Calculated properties

Within HSE06, ZnAl₂Se₄ (Pm) is found to have a calculated E_g^dir of 2.06 eV. Experimentally, ZnAl2Se4 (I-4) has a band gap of 3.68 eV (single crystal, 10 K, direct, from A exciton series limit, E||c, excitonic reflection spectra).
TbNbO₄ (Cmcm) was studied in HSE06 (remark: 4f levels left out), where its calculated E_g^dir equals 5.95 eV.
Within HSE06, Th₃C₂S₂ (R3̄m) is found to have a calculated E_g^dir of 0.46 eV.
Within GGA-PBEsol, RaTe₂ (C2/c) is found to have a calculated E_g^dir of 0.34 eV.